DFT results

Calculations on hexagonal ordered Ta₀.₅Nb₀.₅C in No. 187 (+1.5% biaxial strain in the (0001) plane, other dimensions held) with GGA-PBE yield an average nearest-neighbor distance of 2.292 Å, a shortest Ta–neighbor distance in the first coordination shell of 2.289 Å and a longest Ta bond length in the first coordination shell of 2.299 Å.
Calculations on trigonal CuZnS₂ in No. 156 (+1% biaxial strain in the (0001) plane) with GGA-PBE yield a DOS near E_F (about ±0.2 eV) of 0.518 states/eV per atom, a mean Fermi speed of 3.601 10⁵ m/s, an E_strain of 1.600 meV atom⁻¹ and an average in-plane normal stress (+ tensile, − compressive) of 1.360 GPa.
With MACE-MPA-0+D3(BJ) (machine-learned potential), we obtain for monoclinic YSc₆N₇ in No. 12 (+2% biaxial strain in the (010) plane) an E_strain of 12.89 meV atom⁻¹ and an average in-plane normal stress (+ tensile, − compressive) of 8.578 GPa.
Calculations on rhombohedral MgGa₂PbO₆ in No. 148 (at 3 GPa) with GGA-PBEsol yield a mean atomic volume of 11.5 Å³/atom.